Calculated properties

RuNbBa2O6 (space group Fm-3m); r2SCAN meta-GGA; atomic volume: 13 A^3/atom
tetragonal gamma-lithium metaaluminate, (001) face, 14.1 Å film; revTPSS; ionisation energy: 6.3 eV
Sb2Se2Te (space group R3m), nanosheet, 1 layer; HSE06@PBE (remark: doubtful); ionisation energy: 5.1 eV
ordered In0.5Ga0.5S0.5Se0.5 (space group P3m1), V_{In} (q = 0) defect (next to 1 Ga and 3 S), 32-atom cell; r²SCAN+D3(BJ)-ATM (remark: doubtful); total magnetic moment per cell: 0.981 μ_B
zinc-blende InP (space group F-43m); DFT (PBEsol); optical anisotropy Δn (ne − no): 0.000
Sn4S5Se3 (space group R3m), Bi substituting for Sn (next to 3 S and 3 Se), 1 in 8; BLYP (remark: doubtful: it includes the strain energy of another functional's geometry); substitution energy E_sub: 0.7 eV
ordered Sn0.25Ge0.625Si0.125 (space group P3m1), In_{Sn} defect (next to 1 Ge and 3 Si), 25% In; r2SCAN meta-GGA; lattice parameter along the a axis: 4.127 angstrom; lattice parameter c: 13.77 angstrom; mean dopant–neighbour distance over the 4 closest atoms: 2.611 angstrom; volumetric strain based on volume per atom: -0.114 %
KMnS2 (space group C2/c); DFT (PBE); elastic Debye temperature θD: 236.3 K
WVGe2Si2 (space group P4/mmm); PET-OMAD-S (machine-learned potential); C44: 153.0 GPa; ν (Hill average): 0.196; aggregate compressional wave velocity VP: 6.434 km s⁻¹; S-wave velocity of the polycrystalline material: 3.956 km s⁻¹; elastic Debye temperature θD: 542.5 K
platinum(IV) sulfide (space group P-3m1), nanosheet, 1 layer; PBE+D3(BJ); effective mass of electrons: 0.39 m_e
FeMnO2 (space group I4_1/amd), (001) face, 6.7 Å film; DFT (PBE); density of states within about 0.2 eV of the Fermi energy: 0.614 states/eV per atom; spin polarization around the Fermi energy: -53.66 %; largest atomic spin magnetic moment: 4.158 μ_B
AlIn2Cu3O6, (100) slab, about 14 Å thick (on the ordered crystal's own axes); r2SCAN meta-GGA; electron affinity (EA): 5.4 eV